First-principles data

Q: What does HSE06 give for tetragonal Ta4Pt5Zn in P4/mmm?
A: The density of states within about 0.2 eV of the Fermi energy is 0.332 states/eV per atom.

Task: estimate the r2SCAN result for a neutral vacant zinc site (VZn) (8-fold site) in trigonal Sr2Zn6Sn3 in P31m (33 atoms per supercell, pure elements as reference) (remark: doubtful: it includes the strain energy of another functional's geometry).
Answer: defect formation enthalpy ΔHf 0.8 eV

Q: What does PBEsol give for the (010) surface of Au3Sn2Bi in P21/m (8.4 Å film)?
A: The density of states within about 0.2 eV of the Fermi energy is 0.434 states/eV per atom.

Task: estimate the LC-ωPBE result for a silicon-on-nitrogen substitution (SiN) in orthorhombic Li7AuN2 in Cmmm (on 1 of 12 sublattice sites) (remark: doubtful: the moment doesn't fit the electron count, so bands are partly filled on this k-mesh).
Answer: computed ε(lowest unoccupied) − ε(highest occupied) 0.000 eV, M_tot per cell 0.750 μB and highest spin magnetic moment among all atomic sites 0.115 μB

Q: What does HSE06 give for the (10-11) surface of Li2CaAg2P2 in R-3m (7.3 Å film)?
A: The computed Eg^dir is 0.956 eV.

Task: estimate the MACE-MPA-0 (machine-learned potential) result for a neutral vacant aluminum site (VAl) (site 2 of 4) in monoclinic Rh2Ni5Al7 in P2/m (28 atoms per supercell, pure elements as reference).
Answer: defect formation enthalpy ΔHf 2.4 eV

Q: What does r2SCAN give for the (100) surface plane of tetragonal Pb4SnSe2Te3 in I4mm (8.9 Å thick film)?
A: The VBM depth below vacuum is 4.6 eV.

Q: What does PBEsol give for an iridium-on-manganese substitution (IrMn) in Heusler MnCo2Si (on 1 of 8 sublattice sites)?
A: The M_tot per cell is 38 μB and the highest spin magnetic moment among all atomic sites is 2.948 μB.

Task: estimate the r2SCAN result for the (110) surface of Sc2ZrPd in P4/mmm (9.3 Å film).
Answer: surface formation energy 1.3 J/m^2

Task: estimate the HSE06 result for a neutral La interstitial in La4Rh3 in I-43d (28-atom cell) (remark: doubtful: the average over energy may be far from the value at the Fermi level itself, and can even change the other way).
Answer: density of states within about 0.4 eV of the Fermi energy 0.554 states/eV per atom

Task: estimate the r2SCAN result for the (110) surface of Ti2CoCu in P4mm (6.4 Å film).
Answer: average nearest-neighbour interatomic distance 2.464 angstrom, slab thickness d between the centres of the outermost atoms 4.348 angstrom and shortest interatomic distance 2.373 angstrom

Q: What does PBEsol give for the (001) surface plane of orthorhombic ScHfZr2 in Pnma (12.8 Å thick film)?
A: The surface formation energy is 1.9 J/m^2.